Task: estimate the LDA (rigid bands) result for NC|Si3|CH3 with 12×10¹² electrons per cm².
Answer: ΔE_g (Stark) 2 meV, applied gate bias -2.43 V and capacitance-equivalent thickness t_CET 1.74 nm

Task: estimate the r2SCAN result for the (112) facet of Pr2FeCoSi6 in Cm (spin polarization neglected).
Answer: surface energy per unit area 1.37 J m⁻²